NiPd7B4 (#8) by optB88-vdW (remark: doubtful: it includes the strain energy of another functional's geometry) => alloy formation enthalpy from the Pnnm parent compounds Pd2B and Ni2B 32.34 meV per atom